DFT results

| crystal | system | theory | nearest-neighbour N_ads–Ru_surf distance [angstrom] | N-H bond length of the adsorbed species [angstrom] |
|---|---|---|---|---|
| NH₂ adsorbed on NH-precovered Ru(10-15) with 8.9 NH per nm² | 1.35 nm² cell | rev-vdW-DF2 | 2.09 | 1.02 |